Calculated properties

| crystal | space group | case | method | remark | classical electron capture barrier at charge +2 from the configuration coordinate diagram [eV] | Marcus barrier height for electron trapping at the defect with charge +2 [eV] |
|---|---|---|---|---|---|---|
| monoclinic HfO2 | P21/c | interstitial B, net spin 1 μB at charge +2 and 0 μB at charge +1, in a metastable form at charge +2 | DD-r²SCAN | one charge is never the lowest (negative U); such barriers missed their lab check, and real ones can be far lower | 0.55 | 0.41 |